Al4N3P (space group Amm2)
functional: DFT-PBEsol
ΔHf: -0.98 eV per atom

WMoS4 (space group R3m), -0.75% uniaxial strain along [1-100]
functional: PBE+D3(BJ)
E_strain: 0.752 meV/atom
σ_uniaxial (tensile > 0): -1.734 GPa

W3MoO12 (space group I4mm), +1% biaxial strain in the (001) plane
functional: vdW-DF-cx
calculated smallest valence-to-conduction band gap at the same k-point: 0.378 eV

NbBaO3 (space group Pm-3m), at the lattice parameters of EuNbO3
functional: DFT-r2SCAN
remark: doubtful
electronic DOS in a window of about ±0.2 eV centered on the Fermi energy: 0.228 states/eV per atom

SnSi4C5 (space group Imm2), -1% biaxial strain in the (001) plane
functional: GFN1-xTB (tight binding)
electron band mass: 0.43 m_0

K2NiF4-type calcium orthosilicate (space group I4/mmm), under biaxial strain of +2% in the (110) plane
functional: DFT (LDA)
remark: doubtful
reciprocal of the direction-averaged inverse hole effective mass: 1.078 m_0

MoWSTe3 (space group Pmc2_1), under biaxial strain of +2% in the (001) plane
functional: rev-vdW-DF2
electron band mass: 0.62 m_0

Zn2Cd3Mg3S8 (space group C2/m), 6 GPa
functional: DFT-PBE
longest Zn bond length in the first coordination shell: 2.550 Å
(V − V0)/V0: -6.577 %